1. tetragonal CdPb₄SSe₄ (I4̄m2): r2SCAN harmonic mean of the directional hole effective masses 0.675 m₀
2. rhombohedral Ca₂HgTe₄Zn (R3m): vdW-DF2 (remark: doubtful: the gap is so narrow that the bands may be inverted) harmonic mean of the directional hole effective masses 0.123 m₀
3. tetragonal LiNaO₄Te (I4̄): PBEsol (remark: doubtful) harmonic mean of the directional hole effective masses 7.668 m₀
4. trigonal Ba₃Hf₂O₉Zr (P3̄m1): r²SCAN+rVV10 (remark: doubtful) harmonic mean of the directional hole effective masses 1.265 m₀
5. rhombohedral CdPb₃Se₃Te (R3m): PBEsol harmonic mean of the directional hole effective masses 0.299 m₀, VRH shear modulus G 22.16 GPa, E_VRH 58.60 GPa, single-crystal elastic constant C11 80.63 GPa, single-crystal elastic constant C12 41.75 GPa
6. tetragonal As₂Ba₂Mg₂O (I4/mmm): TASK harmonic mean of the directional hole effective masses 0.579 m₀
7. SnSiS4 (I-4): r2SCAN harmonic mean of the directional hole effective masses 0.903 m₀, VRH shear modulus G 13.89 GPa, E_VRH 34.35 GPa, single-crystal elastic constant C11 39.91 GPa, single-crystal elastic constant C12 0.73 GPa
8. Ba3InO4F (I4/mcm): r2SCAN (remark: doubtful) harmonic mean of the directional hole effective masses 2.437 m₀